compound & symmetry & case & method & remark & result \\
\hline
the reaction Si2H6* → SiH3SiH2* + H* on Si-terminated PtSi(011) (axes b < a < c) precovered with 3.8 CH2CHCH2 per nm² & - & 1.58 nm² cell & RPBE//rev-vdW-DF2 & the saddle has no imaginary mode on a rigid slab; the barrier may be too low, as DFT didn't follow the whole path; it binds differently on the clean surface & difference in gas-referenced transition-state energy between the covered and clean surfaces (covered − clean) 0.93 eV \\
rutile TiO$_{2}$–SnO$_{2}$ with (101) superlattice ordering & - & 3 and 1 cation planes in turn, stress-free, space group P21/c, the ideal rutile cell's axes & DFT-LDA & the same calculation in PBEsol on the r2SCAN+rVV10 structure missed its lab check; the rutile cell can't hold a distortion that may lower it & ε$_{∞}$,aa 6.23; high-frequency dielectric constant along b 6.27; clamped-ion dielectric constant in the c direction 7.26 \\
diamond cubic Si & Fd-3m & Nb on Si's site, charge +1, Nb relaxed off the site & HSE06 (partly with r2SCAN force constants) + T-matrix & not checked against measurements; from a small supercell, whose images affect the defect strongly & lowest frequency of resonant phonon scattering, identified from phase shifts, sharp or broad 3.1 THz \\
amorphous In-Ga-Zn oxide (In:Ga:Zn = 2:1:3) & - & O atom (bonded to 2 Ga and 1 Zn at 1.86 to 1.93 Å), defect-free, quenched sample 4 & HSE06 on r2SCAN geometries & such values missed their lab check; a learned potential made the glass & ¹⁷O NMR quadrupolar coupling parameter C_Q 5.88 MHz \\
reaction Cu(hfac)(cod)* → Cu(cod)* + hfac* on Al-terminated θ-CuAl2(001) precovered with 1.6 hfac per nm² & - & 1.83 nm² cell, cod: 1,5-cyclooctadiene, hfac: hexafluoroacetylacetonate & harmonic transition-state theory on RPBE//rev-vdW-DF2 & the barrier may be far too high, as the path may not begin at the reactant's lowest pose; the surface itself rearranges; the layer rearranges into a higher form than its reference, and a lower one may exist; may be too fast, as any rise to the separated fragments isn't counted & common logarithm of the reaction probability per surface collision from the gas phase at 300 °C, layer blocking not included -17.6 \\
a-In–Ga–Zn–O with cation ratio In:Ga:Zn = 3:2:1 & - & O atom (bonded to 2 In, 1 Ga and 1 Zn at 1.90 to 2.28 Å) (the higher in coupling of 2 such), defect-free, quenched sample 5 & r²SCAN & such values missed their lab check; a learned potential made the glass & ¹⁷O NMR quadrupolar coupling parameter C_Q -2.74 MHz; η (EFG) 0.35 \\
4H-carborundum & - & beryllium replacing silicon paired with magnesium replacing silicon, on the quasi-cubic site of Si and the quasi-cubic site of Si, net spin 0 μB at charge -2 and 1 μB at charge -3, in a metastable form at charge -3 & HSE & the spin is unsure; the pair isn't bound at some charges & (-2/-3) level relative to the valence band maximum 1.55 eV; (-2/-3) level's depth below the conduction band minimum 1.59 eV \\
Ge-Ge bond oxidation by ClO⁻ in water (Ge cluster model Ge(GeH$_{3}$)$_{2}$(OH)-GeH$_{3}$) & - & 3 further explicit waters, etchant at 1 mol/L, one-step oxidation & LC-ωPBE-D3(BJ)/SMD//B3LYP-D4 & this method missed its lab check; the change with temperature is unreliable; only the oxidant's O transfer was searched, and its Cl transfer may be much faster; ωB97M-V's barriers for Ge and SiGe are far above those from measured etch rates & log10 of the Eyring rate constant per bond (s⁻¹) at 80 °C and 1 M etchant -5.6 \\